Within HSE06, Ca2Zn4S2TeSe3 (C2) is found to have a calculated E_gap of 2.27 eV.
Within r2SCAN, MgPb2Sn2S5 (R3m, no. 160) (remark: doubtful: the gap is so narrow that the bands may be crossed or inverted) is found to have a calculated E_gap of 0.13 eV.